GGA-PBEsol run on Mg3Cd3S4Te2 (space group P3m1, #156), neutral cadmium-site vacancy (next to 1 S and 3 Te), supercell of 48 atoms finished: computed E_LUMO − E_HOMO = 0.000 eV
GAM run on Ru2CoNi2Al5 (space group P4/mmm, #123), molybdenum at the ruthenium position, site fraction 1/8 finished: average DOS within approximately ±0.4 eV of the Fermi level = 0.518 states/eV per atom, spin polarization near the Fermi level = 2.32 %, net spin magnetisation per cell = 1.838 μ_B
PET-OMat-S (machine-learned potential) run on AuCuSn3 (space group P-1, #2) finished: lowest zone-center optical phonon frequency (negative if imaginary) = 25.10 cm-1
r2SCAN+rVV10 run on SrBi2O4 (space group R-3m), Sn substituting for Bi, 1 in 8 (remark: doubtful: the moment doesn't fit the electron count, so bands are partly filled on this k-mesh) finished: net spin magnetisation per cell = 0.556 μ_B, maximum local spin moment = 0.044 μ_B
r2SCAN+rVV10 run on cubic Laves phase TaCr2, lithium at the chromium position, site fraction 1/16 finished: average DOS within approximately ±0.4 eV of the Fermi level = 0.733 states/eV per atom
GGA-PBEsol run on FeAl5 (001) surface (space group Pmma, #51), 20.8 Å thin film finished: γ_surf = 1.4 J/m^2
HISS run on CuBiO2 (space group C2/m), (010) surface, 7.2 Å film finished: computed E_gap = 3.1 eV
PET-OMAD-S (machine-learned potential) run on Pd2AuZn6 (space group P-62m, #189) (remark: without LO-TO splitting) finished: top zone-centre optical mode = 205 cm-1
GGA-PBEsol run on Sr2P (11-20) surface (space group R-3m, #166), 11.1 Å thin film finished: average DOS within approximately ±0.2 eV of the Fermi level = 0.419 states/eV per atom
r²SCAN run on Rh3In4 (0001) surface (space group R-3m, #166), 7.2 Å thin film finished: γ_surf = 1.1 J/m^2
BLYP run on LaZnSi (11-20) surface (space group P6_3/mmc, #194), 8.3 Å thin film (remark: doubtful: it includes the strain energy of another functional's geometry) finished: γ_surf = 1.0 J/m^2
GGA-PBEsol run on InAl5 (110) surface (space group P4/mmm, #123), 4.2 Å thin film finished: WF = 4.3 eV
r²SCAN run on MgPdF6 (10-10) surface (space group R-3, #148), 4.3 Å thin film finished: ionisation energy = 8.6 eV
OFR2 run on CeBr3 (space group P6_3/m, #176) finished: maximum local spin moment = 0.947 μ_B
r²SCAN run on Ta3NbV2C6 (space group P3m1, #156) finished: cell parameter a = 3.102 Å, lattice parameter c = 15.04 Å
SG4 run on Sr2NiGe2 (space group C2/m, #12) finished: average DOS within approximately ±0.2 eV of the Fermi level = 0.653 states/eV per atom
HSE06 run on In2GaAl2As5 (space group I-4m2, #119) finished: computed widest gap in the density of states around EF = 1.299 eV, computed E_LUMO − E_HOMO = 1.299 eV
HSE06 run on Mg4Pt2PdIn (space group C2/m) finished: average DOS within approximately ±0.4 eV of the Fermi level = 0.243 states/eV per atom
optB88-vdW run on FeIr2Rh (110) surface (space group Pmm2, #25), 6.5 Å thin film (remark: not the ground state) finished: average DOS within approximately ±0.2 eV of the Fermi level = 1.225 states/eV per atom, spin polarization near the Fermi level = 1.75 %, maximum local spin moment = 2.690 μ_B
GGA-PBEsol run on MnCo5Ga6 (space group Immm, #71), neutral manganese-on-cobalt antisite defect (site 1 of 3), supercell of 24 atoms finished: average DOS within approximately ±0.4 eV of the Fermi level = 0.620 states/eV per atom, spin polarization near the Fermi level = -28.13 %, net spin magnetisation per cell = 3.655 μ_B, maximum local spin moment = 1.795 μ_B
LDA run on YRh2Zn3 (space group P6/mmm) finished: average DOS within approximately ±0.4 eV of the Fermi level = 0.652 states/eV per atom
HSE06 run on Ca2HfO4 (space group Pbam) finished: computed E_gap = 5.5 eV
GGA-PBEsol run on Sn3Ge3Se5Te (space group P3m1, #156) finished: computed E_LUMO − E_HOMO = 0.174 eV
HSE12s run on AgAuAl2O4 (space group P-6m2), (11-20) surface, 5.8 Å film finished: computed E_gap = 1.8 eV
HSE06 run on Au3Ag2In (space group P-6m2), (11-20) surface, 5.9 Å film (remark: doubtful: the cells may differ in a second way, such as a distortion that only some of them made, so their differences needn't come from the stated change) finished: WF = 4.5 eV
MS-B86bl run on Sb4Te3 (space group C2/m, #12), manganese at the antimony position (site 4 of 4), site fraction 1/24 (remark: doubtful: it includes the strain energy of another functional's geometry) finished: energy of substitution = -0.4 eV
MACE-MPA-0 (machine-learned potential) run on Sr2Pd3AuGa4 (space group P-4m2, #115), lithium at the gallium position (site 1 of 3), site fraction 1/16 finished: energy of substitution = 0.2 eV
HISS+SOC run on Cs2PbF6 (11-20) surface (space group P-3m1, #164), 12.8 Å thin film finished: computed E_gap = 6.5 eV
r²SCAN run on NbMnAu2 (space group P4/mmm, #123), neutral hydrogen interstitial, supercell of 32 atoms finished: average DOS within approximately ±0.4 eV of the Fermi level = 0.546 states/eV per atom, net spin magnetisation per cell = 0.000 μ_B, maximum local spin moment = 4.055 μ_B
GGA-PBEsol run on MgSc2Pt2 (space group P4/mbm, #127) finished: average DOS within approximately ±0.4 eV of the Fermi level = 0.725 states/eV per atom
PBEsol+D3(BJ) run on Na3GaF6 (space group R-3, #148), lead at the gallium position, site fraction 1/4 (remark: doubtful: it includes the strain energy of another functional's geometry) finished: energy of substitution = 3.9 eV
vdW-DF-C09 run on CaIrIn2 (010) surface (space group Cmcm, #63), 10.4 Å thin film finished: computed E_gap = 0.0 eV